Calculated properties

Compound; Case; Theory; Remark; Result
amorphous In-Ga oxide (In:Ga = 3:1); "In atom (bonded to 6 O; 3.49 Å from the defect) at interstitial H (charge -1; as a hydroxyl; nearest metals In at 2.6 Å, In at 2.6 Å, In at 2.9 Å, In at 3.2 Å and In at 3.5 Å)"; r2SCAN; "such values missed their lab check, which had only other elements; a learned potential made the glass; metals trap two of the electrons, and in HSE06 such forms are almost never as stable as charge +1"; "quadrupole coupling constant C_Q of ¹¹⁵In 269 MHz; EFG tensor asymmetry 0.42"
amorphous In-Ga-O with In:Ga = 1:2; "In atom (bonded to 7 O; to 6 O without the defect; 2.62 Å from the defect) at interstitial H (charge -1; as a hydroxyl; nearest metals Ga at 2.4 Å, In at 2.6 Å, Ga at 2.7 Å, Ga at 2.8 Å and Ga at 3.1 Å)"; LAK on r2SCAN geometries; "such values missed their lab check, which had only other elements; a learned potential made the glass; metals trap two of the electrons, and in HSE06 such forms are almost never as stable as charge +1; includes a lasting rearrangement of the glass"; quadrupole coupling constant C_Q of ¹¹⁵In -119 MHz
amorphous In-Zn-O with In:Zn = 5:1; In atom (bonded to 6 O at 2.12 to 2.28 Å), quenched sample no. 5, free of defects; LAK on r2SCAN geometries; "such values missed their lab check, which had only other elements; a learned potential made the glass"; quadrupole coupling constant C_Q of ¹¹⁵In 169 MHz
amorphous In₂O₃ (a-In₂O₃); "In atom (bonded to 5 O; 4.00 Å from the defect) at interstitial H (charge -1; as a hydroxyl; nearest metals In at 2.6 Å, In at 2.7 Å, In at 2.7 Å, In at 2.7 Å and In at 2.9 Å)"; r2SCAN; "such values missed their lab check, which had only other elements; a learned potential made the glass; it may ionize in a larger cell; metals trap two of the electrons, and in HSE06 such forms are almost never as stable as charge +1"; "quadrupole coupling constant C_Q of ¹¹⁵In -116 MHz; EFG tensor asymmetry 0.86"
a-InGaZnO₄ obtained at a quenching rate of 270 K ps⁻¹; "In atom (bonded to 6 O; 3.33 Å from the defect) at an O vacancy with one H 4.6 Å away (charge +1; as H on metal; the missing O was bonded to 1 In and 3 Zn; the metals nearest to the vacant site are Zn at 1.9 Å, Zn at 2.3 Å, In at 2.6 Å, Zn at 2.9 Å and Ga at 3.2 Å)"; HSE06 on r2SCAN geometries; "such values missed their lab check, which had only other elements; a learned potential made the glass; includes a lasting rearrangement of the glass"; quadrupole coupling constant C_Q of ¹¹⁵In 290 MHz
amorphous 3:2:1 indium-gallium-zinc oxide; In atom (bonded to 6 O at 2.10 to 2.36 Å), quenched sample no. 8, free of defects; LAK on r2SCAN geometries; "such values missed their lab check, which had only other elements; a learned potential made the glass"; quadrupole coupling constant C_Q of ¹¹⁵In 241 MHz
amorphous 1:4:1 indium-gallium-zinc oxide; In atom (bonded to 6 O at 2.12 to 2.31 Å), quenched sample no. 6, free of defects; r2SCAN with semicore states; "such values missed their lab check, which had only other elements; a learned potential made the glass"; quadrupole coupling constant C_Q of ¹¹⁵In -152 MHz
amorphous 10:1:1 indium-gallium-zinc oxide; "In atom (neighbours O at 2.14, 2.25, 2.25, 2.41 and 2.57 Å; H at 1.75 Å; nearest metal Zn at 3.06 Å; 1.75 Å from the defect) at an O vacancy holding one H (charge -1; as H on metal; the missing O was bonded to 4 In; nearest metals In at 2.0 Å, In at 2.5 Å, In at 2.5 Å, Ga at 2.7 Å and In at 3.2 Å)"; HSE06 on r2SCAN geometries; "such values missed their lab check, which had only other elements; a learned potential made the glass; it may ionize in a larger cell; metals trap two of the electrons, and in HSE06 such forms are almost never as stable as charge +1; includes a lasting rearrangement of the glass"; "quadrupole coupling constant C_Q of ¹¹⁵In -461 MHz; EFG tensor asymmetry 0.29"
amorphous In-Ga oxide (In:Ga = 2:1); In atom (bonded to 6 O at 2.06 to 2.34 Å), defect-free, quenched sample 7; r2SCAN with semicore states; "such values missed their lab check, which had only other elements; a learned potential made the glass"; quadrupole coupling constant C_Q of ¹¹⁵In -331 MHz
amorphous 2:3:1 indium-gallium-zinc oxide; "In atom (bonded to 6 O; 2.79 Å from the defect) at interstitial H (charge -1; as a hydroxyl; nearest metals Ga at 2.4 Å, Zn at 2.6 Å, In at 2.8 Å, Ga at 3.0 Å and Ga at 3.1 Å)"; HSE06 on r2SCAN geometries; "such values missed their lab check, which had only other elements; a learned potential made the glass; metals trap two of the electrons, and in HSE06 such forms are almost never as stable as charge +1; includes a lasting rearrangement of the glass; the sign means little, as η is near 1"; quadrupole coupling constant C_Q of ¹¹⁵In -132 MHz
amorphous In-Zn-O with In:Zn = 2:1; "In atom (bonded to 5 O; to 6 O without the defect; 2.98 Å from the defect) at interstitial H (charge -1; as H on metal; nearest metals In at 1.8 Å, In at 1.9 Å, Zn at 2.9 Å, In at 3.0 Å and In at 3.2 Å)"; r2SCAN; "such values missed their lab check, which had only other elements; a learned potential made the glass; usually not the lowest form at this charge"; "quadrupole coupling constant C_Q of ¹¹⁵In -147 MHz; EFG tensor asymmetry 0.51"
amorphous 3:1:1 indium-gallium-zinc oxide; In atom (bonded to 6 O at 2.07 to 2.25 Å), quenched sample no. 5, free of defects; LAK on r2SCAN geometries; "such values missed their lab check, which had only other elements; a learned potential made the glass"; quadrupole coupling constant C_Q of ¹¹⁵In -194 MHz